hexagonal Ba3YbRuIrO9 [P6_3mc] by DFT-r2SCAN -> E_above_hull 0.0 meV per atom, cohesive energy 5.53 eV atom⁻¹, theoretical density 7.89 g/cc, formation energy with SOC -2.401 eV atom⁻¹